First-principles data

| crystal | symmetry | case | theory | remark | calculated bandgap energy [eV] | expt. |
|---|---|---|---|---|---|---|
| Ag2TiCrS4 | P2/m | lattice fixed to that of Na2TiCrS4 | hybrid DFT (HSE06) | doubtful | 0.74 | - |
| Cs3KAu2AsP | Pm | +2% equibiaxial strain in (001), other strain components zero | DFT-PBEsol | - | 0.82 | - |
| TaNbRuN3 | Amm2 | - | HSEsol | - | 0.00 | - |
| TaV2C3 | P4/nmm | lattice fixed to that of TaNb2C3 | DFT (LDA) | - | 0.00 | - |
| OsSb4 | C222_1 | - | HISS+SOC | - | 1.01 | - |
| BSe | R-3m | lattice fixed to that of BS | r2SCAN+D3(BJ) | doubtful: a control may not isolate what it is meant to, or may not be quite as described | 2.19 | - |
| YAuSi | P-62m | - | DFT (LDA) | - | 0.00 | - |
| FeCo4 | I4/m | - | HISS | doubtful: it relaxed to a cell whose proportions differ from the given one's by over 8% | 0.00 | - |
| Sr2IrH5 | I4mm | uniaxial strain ∥ [001]: +3.6%, transverse dimensions constant | DD-RSH-CAM | - | 1.60 | - |
| ordered Mg0.6Hg0.4O | I4/mmm | - | hybrid DFT (HSE06) | - | 0.00 | - |
| SnPt3Ge2 | P6/mmm | - | HSEsol | - | 0.00 | - |
| RbKMg2Sb2 | P4mm | - | hybrid DFT (HSE06) | - | 1.75 | - |
| Mg2Mn2SeTe3 | P-4m2 | lattice fixed to that of Mg2Zn2SeTe3 | hybrid DFT (HSE06) | - | 1.95 | - |
| Ba2SrF6 | Immm | - | PBE0 | - | 9.49 | - |
| TaTi3 | I4/mmm | - | DFT (LDA) | - | 0.00 | TaTi3 (phase not stated): band gap = 0 eV (a metal, no gap) |
| Y2Sc3In2N7 | R3m | -4.5% equibiaxial strain in (0001), other strain components zero | r2SCAN+D3(BJ) | - | 0.73 | - |